## DB_As + H (As back-bonded to 2 Ga and 1 In) near the Al2O3/In0.5Ga0.5As(110) interface, depth 1.0 Å in In0.5Ga0.5As, interface 2 = lower (110) In0.5Ga0.5As face meeting Al2O3
HISS results
remark: one site in one model; a lower structure may be missing; not checked against measurements
binding energy (positive if bound) relative to a free H atom (charge 0 before and after): 2.54 eV
binding energy (positive if bound) relative to a free H atom (charge -1 before and after): 0.98 eV
binding energy (positive if bound) relative to a free H atom (Fermi level at the VBM of In0.5Ga0.5As): 2.54 eV
binding energy (positive if bound) relative to a free H atom (Fermi level at mid-gap of In0.5Ga0.5As): 2.13 eV
binding energy (positive if bound) relative to a free H atom (Fermi level at the CBM of In0.5Ga0.5As): 1.71 eV

## a stack of MoSe2, WSe2 and MoSe2 (bottom to top) in AbA BaB AbA stacking, sites lettered from the bottom, anions in capitals, strained to a common lattice
LDA results
remark: not checked against measurements
lattice constant: 3.247 Å
electrostatic potential step (vacuum above minus below): 0.0 mV
out-of-plane 2D polarization (positive upward): 0.000 pC/m

## YF3(010), ligand transfer F* + SiCl4 → Cl* + SiFCl3, which hands Cl to a top Y atom (originally bonded to 8 F), 1.66 nm² cell
ωB97M-V//r2SCAN+rVV10 results
remark: not checked against measurements
adsorption energy before reaction (negative if bound): -0.55 eV
reaction energy (from the separated reactants to the separated products): -0.44 eV
reaction energy (from the separated reactants to the adsorbed products, before desorption): -1.01 eV
desorption energy of the gaseous product: 0.57 eV

## wurtzite GaN [P63mc], substitutional Si on the N site (Si_N), charge state -1
r2SCAN results
remark: such values missed their lab check, which had only other elements
initial-state Ga 2p binding-energy shift from the perfect crystal (mean over 4 atoms 2.2 Å from the defect's centre): -0.64 eV
initial-state Ga 2p binding-energy shift from the perfect crystal (one atom 3.2 Å from the defect's centre): -0.25 eV